When a neutral Ge-site vacancy (V_Ge) (10-fold site) in monoclinic Ge2 Hf1 Si6 Ti3 [C2, No. 5] (36-atom cell) is calculated with r2SCAN meta-GGA, the average outward displacement of the defect's nearest neighbors is -0.038 Å and the largest displacement magnitude among host-lattice atoms is 0.100 Å.
When neutral antisite Cr on the Rh sublattice (Cr_Rh) (next to 2 Cr and 10 Rh) in tetragonal Cr1 Rh8 [I4/mmm, No. 139] (27-atom cell) is calculated with r2SCAN meta-GGA, the average outward displacement of the defect's nearest neighbors is -0.015 Å and the largest displacement magnitude among host-lattice atoms is 0.053 Å.
When a neutral W-site vacancy (V_W) (next to 7 Nb and 1 W) in orthorhombic Nb13 W3 [Amm2, No. 38] (32-atom cell) is calculated with r2SCAN meta-GGA, the average outward displacement of the defect's nearest neighbors is -0.087 Å and the largest displacement magnitude among host-lattice atoms is 0.115 Å.
We ran DFT (PBEsol) on a neutral Hf vacancy (next to 12 Fe, 3 Ga and 1 Hf) in Hf3Fe8Ga [Cm] (36-atom cell) and found that its average outward displacement of the defect's nearest neighbors is -0.062 Å and its largest displacement magnitude among host-lattice atoms is 0.296 Å.
When a neutral Bi-on-Se antisite (site 5 of 6) in KP2BiSe6 [P21] (40-atom cell) is calculated with HSE06 hybrid DFT, the average outward displacement of the defect's nearest neighbors is -0.010 Å and the largest displacement magnitude among host-lattice atoms is 0.577 Å.
We ran r2SCAN meta-GGA on a neutral Ni-site vacancy (V_Ni) in cubic Nb3 Ni1 [Pm-3n, No. 223] (32-atom cell) and found that its average outward displacement of the defect's nearest neighbors is 0.004 Å and its largest displacement magnitude among host-lattice atoms is 0.027 Å.
When a neutral Br-site vacancy (V_Br) in antifluorite potassium hexabromoiridate(IV) (36-atom cell) is calculated with r2SCAN meta-GGA, the average outward displacement of the defect's nearest neighbors is 0.053 Å and the largest displacement magnitude among host-lattice atoms is 0.183 Å.
When a neutral C-on-Ge antisite in GeSi3C [R-3m] (40-atom cell) is calculated with r2SCAN meta-GGA, the average outward displacement of the defect's nearest neighbors is -0.374 Å and the largest displacement magnitude among host-lattice atoms is 0.478 Å.
We ran r2SCAN meta-GGA on a neutral Al-site vacancy (V_Al) in cubic Al1 Ca1 F6 [Fm-3m, No. 225] (32-atom cell) and found that its average outward displacement of the defect's nearest neighbors is -0.093 Å and its largest displacement magnitude among host-lattice atoms is 0.093 Å.
We ran r2SCAN meta-GGA on a neutral Sc vacancy in ScHfTaO6 [P42nm] (36-atom cell) and found that its average outward displacement of the defect's nearest neighbors is 0.155 Å and its largest displacement magnitude among host-lattice atoms is 0.178 Å.
When a neutral In-site vacancy (V_In) in monoclinic Au2 Bi1 In1 [Pm, No. 6] (24-atom cell) is calculated with r2SCAN meta-GGA, the average outward displacement of the defect's nearest neighbors is 0.198 Å and the largest displacement magnitude among host-lattice atoms is 0.380 Å.
When a neutral Co vacancy (site 2 of 7) in Co7Ni2AgCu2 [Cm] (36-atom cell) is calculated with DFT (PBEsol), the average outward displacement of the defect's nearest neighbors is -0.010 Å and the largest displacement magnitude among host-lattice atoms is 0.156 Å.
When a neutral Co-site vacancy (V_Co) (next to 11 Co and 1 Ge) in tetragonal Co8 Ge1 [I4/mmm, No. 139] (27-atom cell) is calculated with r2SCAN meta-GGA, the average outward displacement of the defect's nearest neighbors is -0.016 Å and the largest displacement magnitude among host-lattice atoms is 0.101 Å.
We ran r²SCAN+D3(BJ) on a neutral Ta-site vacancy (V_Ta) in trigonal S2 Se2 Ta1 W1 [P3m1, No. 156] (24-atom cell) and found that its average outward displacement of the defect's nearest neighbors is 0.058 Å and its largest displacement magnitude among host-lattice atoms is 0.518 Å.
When a neutral Ag vacancy (next to 6 Ag and 6 Pd) in Pd7Ag5 [Pmm2] (36-atom cell) is calculated with r2SCAN meta-GGA, the average outward displacement of the defect's nearest neighbors is -0.044 Å and the largest displacement magnitude among host-lattice atoms is 0.055 Å.
We ran r2SCAN meta-GGA on a neutral Mg vacancy (site 3 of 3) in SrMg6Ga2 [P4/mmm] (36-atom cell) and found that its average outward displacement of the defect's nearest neighbors is -0.037 Å and its largest displacement magnitude among host-lattice atoms is 0.099 Å.